[DFT (PBE)] SnZrSr2O6 (Amm2): effective mass of electrons = 0.31 m₀
[PBE+D3(BJ)] ordered MoS0.5Se1.5 (P3m1), +2% biaxial strain in the (0001) plane, other dimensions held: effective mass of electrons = 0.69 m₀
[DFT-LDA] carbon dioxide (P6222): effective mass of electrons = 1.15 m₀
[DFT (PBE)] MnMgSe2 (P-4m2): effective mass of electrons = 1.38 m₀
[r2SCAN meta-GGA] Y2GeSiO7 (C2/m), -3% uniaxial strain along [100]: effective mass of electrons = 0.50 m₀
[r2SCAN meta-GGA] Sn3Si3N8 (Pm), +2.4% biaxial strain in the (010) plane, other dimensions held: effective mass of electrons = 0.28 m₀
[WC] CsCu3S2 (P-3m1): effective mass of electrons = 0.47 m₀
[DFT (PBEsol)] Ti2PbBaO6 (Amm2), +1.6% uniaxial strain along [001], other dimensions held: effective mass of electrons = 0.80 m₀
[DFT (PBEsol)] InKRb2F6 (Fm-3m), +3.6% biaxial strain in the (001) plane: effective mass of electrons = 0.55 m₀
[DFT (PBE)] ordered Hf0.5Ti0.5O2 (Pnc2), +2.4% biaxial strain in the (001) plane (remark: doubtful): effective mass of electrons = 1.98 m₀
[DFT (PBE)] AlGa3In2N6 (P3m1), +1.6% biaxial strain in the (11-20) plane, other dimensions held: effective mass of electrons = 0.08 m₀
[TPSS] TiSnBa2O6 (P4/mmm), -3% biaxial strain in the (001) plane, other dimensions held (remark: doubtful): effective mass of electrons = 0.64 m₀
[DFT-LDA] Ge2SiN4 (Cc), -3% uniaxial strain along [010], other dimensions held: effective mass of electrons = 0.37 m₀
[PBE+D3(BJ)] ordered K0.5Na3.5B2O5 (P1): effective mass of electrons = 0.52 m₀
[PBE+D3(BJ)] ordered Hf0.5Zr0.5SiO4 (Amm2), at 6 GPa: effective mass of electrons = 0.37 m₀
[r2SCAN meta-GGA] NbLaBa2O6 (C2/m), -2.4% biaxial strain in the (010) plane, other dimensions held: effective mass of electrons = 0.80 m₀